fluorine adatom on the (100) face of HfN with both hafnium and nitrogen in the terminating layer / detailed balance with unit sticking on RPBE//rev-vdW-DF2 (remark: the same calculation in rev-vdW-DF2 missed its lab check on binding energies) / log₁₀ of the desorption rate coefficient in s⁻¹ at 200 °C: -48.8 / log₁₀ of the desorption rate coefficient in s⁻¹ at 300 °C: -37.8 / log₁₀ of the desorption rate coefficient in s⁻¹ at 400 °C: -30.0